We ran r²SCAN on an O vacancy with added N near the interface of amorphous SiO2 on amorphous InGaZnO4 (0.8 Å into the amorphous InGaZnO4 from interface 1) (remark: one site in one model; includes a wider rearrangement of the stack; not checked against measurements) and found that its energy released on binding a free N atom, with the defect in charge state +1 both before and after is 4.33 eV.